Within binary-encounter-Bethe (BEB) theory on G0W0 levels//ωB97X-D3(BJ), gaseous Zn(OEt) (name: ethoxozinc) (remark: this method missed its lab check) is found to have a maximum total EI cross section of 11.0 Å². gaseous Ni(OAc) (name: (acetato)nickel) was studied in binary-encounter-Bethe (BEB) theory on G0W0 levels//ωB97X-D3(BJ) (remark: not checked against measurements), where its maximum total EI cross section equals 12.8 Å² and its E(σ_max) for electron-impact ionization equals 94 eV. gaseous Pt(CO)2 (name: dicarbonylplatinum) was studied in binary-encounter-Bethe (BEB) theory on G0W0 levels//ωB97X-D3(BJ) (remark: not checked against measurements), where its maximum total EI cross section equals 13.3 Å² and its E(σ_max) for electron-impact ionization equals 80 eV. gaseous AlCl3(AsH3) (name: (arsine)trichloroaluminium) was studied in binary-encounter-Bethe (BEB) theory on G0W0 levels//ωB97X-D3(BJ) (remark: this method missed its lab check), where its maximum total EI cross section equals 18.1 Å².